Computed values

Compound, Symmetry, expt., Functional, Remark, E_f [eV/atom]
GdCoGa2, Cmmm, -, DFT (PBEsol), -, -0.57
BaLaTe2F, P4/nmm, -, PET-MAD-S 1.6+D3(BJ) (machine-learned potential), -, -2.63
Cd6SSe2Te3, Pmm2, -, DFT (LDA), doubtful: it includes the strain energy of another functional's geometry, -0.44
AuS, P63/mmc, -, HSE06+D3(BJ), doubtful: it includes the strain energy of another functional's geometry, 0.36
Lu5Se4O, I4/mmm, -, DFT (PBEsol), -, -1.77
OsNiF6, R-3, -, DFT (PBEsol), -, -1.61
VNi3, P63/mmc, -, DFT (PBEsol), -, -0.25
Ga13P2, R-3m, -, hybrid DFT (HSE06), doubtful: it includes the strain energy of another functional's geometry, 0.03
SnGePb4, P3m1, -, DFT (PBEsol), -, 0.30
FeNi4, I4/m, -, DFT (LDA), -, -0.04
Ni7SnAl4, P-3m1, -, SevenNet-l3i5 (machine-learned potential), -, -0.43
Pb3Sn2HgSe6, C2/m, -, DFT (PBEsol), -, -0.42
Sc5SeS4, Immm, -, DFT (LDA), -, -2.14
Sc4PtCdAlGa, R3m, -, MACE-MPA-0 (machine-learned potential), -, -0.65
LiMnSbO, Pmma, -, BEEF-vdW, -, -1.08
MgHgPb2As4, I-4, -, PBEsol+D3, doubtful: it includes the strain energy of another functional's geometry, 0.02
SnCd3SeTe3, R3m, -, SCAN+rVV10, doubtful: it includes the strain energy of another functional's geometry, -0.34
Co3PdGe4, C2/m, -, DFT (LDA), doubtful: it includes the strain energy of another functional's geometry, -0.32
TiSi2-type RuAl2, -, -, DFT (PBEsol), -, -0.69
SbP5, Cm, -, rev-vdW-DF2, -, 0.08
K2Ti2O5, C2/m, -, DFT (LDA), doubtful: it includes the strain energy of another functional's geometry, -2.98
NbW2MoSe8, Imm2, -, rev-vdW-DF2, -, -0.66
CdZnTe2, Aem2, -, PET-OMat-S (machine-learned potential), -, -0.46
NpCl3, P63/m, "formation enthalpy -904 kJ/mol (hexagonal, 298 K)", PET-OMat-S+D3(BJ) (machine-learned potential), -, -1.97